Calculated properties

crystal; system; method; remark; initial-state In 1s binding energy relative to the average for indium in the defect-free film [eV]; initial-state chemical shift of the In 1s XPS binding energy from the same atom's defect-free value [eV]
amorphous-phase In₂O₃; "In atom (neighbours O at 2.14, 2.20, 2.20, 2.34 and 2.41 Å; H at 1.79 Å; nearest metal In at 3.18 Å; 1.79 Å from the defect) at an O vacancy holding two H (charge 0; as two H on metals; the missing O was bonded to 3 In; nearest metals In at 2.2 Å, In at 2.3 Å, In at 2.4 Å, In at 3.2 Å and In at 3.2 Å)"; DFT (r2SCAN); "not checked against measurements; a learned potential made the glass; with the core hole its sign may differ"; 0.26; 0.01
amorphous indium gallium zinc oxide with an atomic ratio of In:Ga:Zn = 2:3:1; "In atom (bonded to 5 O; 3.46 Å from the defect) at an O vacancy holding one H (charge +1; as H on metal; the missing O was bonded to 1 In, 2 Ga and 1 Zn; nearest metals Ga at 1.8 Å, Zn at 2.2 Å, In at 2.4 Å, Ga at 3.1 Å and Zn at 3.5 Å)"; DFT (r2SCAN); "not checked against measurements; a learned potential made the glass; includes a lasting rearrangement of the glass; without the cell's charged background, about 0.2 eV higher per unit of positive charge; with the core hole its sign may differ"; 0.18; 0.04